According to MACE-MPA-0 (machine-learned potential), Cd3Mg2O5 [Imm2, No. 44] has a formation energy of -1.77 eV atom⁻¹.
At the PET-OMat-S (machine-learned potential) level, AlInAsP [Pmm2, No. 25] shows a formation energy of -0.37 eV atom⁻¹.
At the MACE-MPA-0 (machine-learned potential) level, SiGe2Sb4 [P21/m, No. 11] (remark: doubtful: it relaxed to a cell whose proportions differ from the given one's by over 8%) shows a formation energy of 0.30 eV atom⁻¹.
According to PET-OMAD-S (machine-learned potential), W2SeTe3 [P3m1, No. 156] (remark: doubtful: it includes the strain energy of another functional's geometry) has a formation energy of -0.16 eV atom⁻¹.